Computed values

DFT (PBEsol) gives LiF in Fm-3m an average lattice thermal conductivity at 300 K of 13.99 W/mK and a Tr(κL)/3 at 300 K with zero isotopic mass variance of 14.08 W/mK. Experimentally, it has a thermal conductivity of 11.3 W/(m K) (300 K).